First-principles data

| compound | symmetry | method | bulk modulus [GPa] |
|---|---|---|---|
| hexagonal MgRhSc | P-62m, hexagonal | MACE-MPA-0 (machine-learned potential) | 90 |